Crystal, Space group, System, Functional, Work function [eV]
tetragonal TiVMnC(110) surface, #107, -, DFT-r2SCAN, 4.43
TiV2N3, Immm, (130) surface, DFT-r2SCAN, 3.20
monoclinic TiVAs2(101) surface, #11, -, DFT-PBEsol, 4.64
tetragonal FeNiAs(001) surface, #129, -, DFT-PBEsol, 4.49
tetragonal Ca4MgPtSi2(211) surface, #140, -, DFT-r2SCAN, 2.54
orthorhombic TcMn4OsZn2C(112) surface, #47, -, DFT-r2SCAN, 4.77
orthorhombic LaCoB4(121) surface, #55, -, DFT-r2SCAN, 3.30
orthorhombic Cu2AuSn(201) surface, #59, -, DFT-r2SCAN, 4.51
cubic Ni3InN(310) surface, #221, NSP calculation, DFT-r2SCAN, 4.57
monoclinic V2GeAs(101) surface, #11, -, DFT-r2SCAN, 4.63
cubic Ir2FeAl(111) surface, #225, -, DFT-r2SCAN, 4.66
Mn3PdGa8, P4/mmm, (100) surface, DFT-r2SCAN, 3.88
tetragonal WMoB(112) surface, #127, -, DFT-r2SCAN, 4.02
rhombohedral CaScO2(10-14) surface, #166, -, DFT-r2SCAN, 3.10
hexagonal MnRuSi(30-32) surface, #189, -, DFT-r2SCAN, 4.37
Ba6Ni3O10, Immm, (001) surface, DFT-r2SCAN, 2.37
antiperovskite Mn3PtN(110) surface, #221, -, DFT-r2SCAN, 3.62
hexagonal VZn2(21-30) surface, #191, -, r2SCAN+D4, 4.63
Mn3Co, P42/mnm, (001) surface, DFT-r2SCAN, 3.63
SrSn2, P-3m1, (01-11) surface, DFT-r2SCAN, 3.95
tetragonal Ti3W5Ru2(105) surface, #123, -, DFT-r2SCAN, 4.69
Nb4V3Mn11, P4/mmm, (112) surface, DFT-r2SCAN, 4.15
tetragonal Ta2WC2(110) surface, #139, -, DFT-PBEsol, 3.93
tetragonal LuCo4Ge2(201) surface, #136, -, DFT-r2SCAN, 4.30
orthorhombic MnGa(011) surface, #51, -, DFT-r2SCAN, 4.45
hexagonal K2MgSn(0001) surface, #194, -, DFT-r2SCAN, 1.48
hexagonal TiVTe2(10-12) surface, #194, -, r2SCAN+rVV10, 4.12
tetragonal Ti2Si(312) surface, #140, -, DFT-r2SCAN, 3.90
LiSr6Ca4Cr6O26, P-3, (01-12) surface, DFT-r2SCAN, 3.70
τ-MnAl(110) surface, #123, -, DFT-r2SCAN, 4.56
rhombohedral Sr2NiPd3(10-11) surface, #166, NSP calculation, DFT-r2SCAN, 2.51
Sc2Mn3Co, P63/mmc, "(11-20) surface, no spin", DFT-PBEsol, 3.71